Calculated properties

MnNiS2O8 (P-3m1) / HSEsol (remark: doubtful) / harmonic mean of the directional hole effective masses 1.750 m0
Al2PAs (I-42d, tetragonal) / GGA-PBEsol / harmonic mean of the directional hole effective masses 0.289 m0 / polycrystalline shear modulus in the Voigt-Reuss-Hill approximation 42.51 GPa / VRH Young's modulus 108.2 GPa / C11 117.6 GPa / C12 60.19 GPa / C13 60.39 GPa
Cs2GeBr3Cl2I (Cm) / AM05 / harmonic mean of the directional hole effective masses 0.905 m0
Mn2Hf3S8 (C2/m) / r²SCAN / harmonic mean of the directional hole effective masses 0.565 m0 / max. atomic spin moment ms 4.386 Bohr magnetons
CdBe2HgTe4 (I-4, tetragonal) / HSE / harmonic mean of the directional hole effective masses 0.256 m0
K4NiPdTe4 (C2/m) / HSE / harmonic mean of the directional hole effective masses 0.471 m0
Ga2BP3 (P3m1, trigonal) / r²SCAN+D3(BJ)-ATM / harmonic mean of the directional hole effective masses 0.246 m0
Sn3Pb3O8 (Pm) / mTASK / harmonic mean of the directional hole effective masses 1.086 m0
Sn2PtS4Se2 (Cm, monoclinic), two-dimensional structure, 2 layers / GLLB-SC / harmonic mean of the directional hole effective masses 0.443 m0
HfSn2S4Se2 (C2/m) / rVV10 (remark: doubtful: the gap is so narrow that the bands may be inverted) / harmonic mean of the directional hole effective masses 0.554 m0
La2VAsO8 (I-4m2) / M11-L (remark: doubtful) / harmonic mean of the directional hole effective masses 4.631 m0
Al2S2Te (I41md, tetragonal) / MS0 / harmonic mean of the directional hole effective masses 1.881 m0
AlGeP (P3m1, trigonal) / SCAN / harmonic mean of the directional hole effective masses 0.174 m0
Mg3Sc2SiO8 (Cm, monoclinic) / r²SCAN / harmonic mean of the directional hole effective masses 2.176 m0
SrAu2SnS4 (I222, orthorhombic) / r²SCAN / harmonic mean of the directional hole effective masses 0.674 m0
sulfur (S) (C2/c, monoclinic) / HSE06+D3(BJ) / harmonic mean of the directional hole effective masses 0.445 m0